Simulation summary

When rhombohedral Mn3WO6 (R-3) is calculated with r²SCAN, the enthalpy of formation is -2.1 eV/atom. We ran r²SCAN+rVV10 on cubic La3AlO (Pm-3m) and found that its enthalpy of formation is -1.5 eV/atom.